Computed values

HfZrTi2Si2Ge2 (space group Pm), 2 + 2 superlattice / r2SCAN / ρ 7.082 g/cc / average nearest-neighbor distance 2.576 angstrom / unit-cell parameter a 6.811 angstrom / b 3.758 angstrom / c 10.38 angstrom / angle β between the conventional lattice vectors a and c 90.25 degrees
FePdNiPt (space group P4/mmm), 2 + 2 superlattice / WC / N(E) within ~0.4 eV of EF 0.959 states/eV per atom / spin polarization near EF -55.00 % / highest spin moment of any atom 3.215 μ_B
Sr2TiRuO6 (space group P4/mmm) / LDA (remark: doubtful) / net magnetic moment μ 0.0 μB/atom
ordered In0.5Ga0.5S, free-standing 2D crystal, two layers, turned 180°, S over S / PET-OMat-S+D3(BJ) (machine-learned potential) / adhesion energy between the two layers 0.186 J m⁻²